{"formula": "diamond cubic Si", "sg": "Fd-3m", "case": "C on Si's site next to interstitial Co, charge 0, spin 1/2, about C2v symmetry, nucleus: Si with 4 Si at 2.35 to 2.46 Å and 1 Co at 2.66 Å, 2.66 Å from the atom with the most spin, mean of 4 alike", "xc": "PBEsol on HSE06 geometries", "integrated spin magnetization in the atom's Voronoi volume [electrons]": 0.006}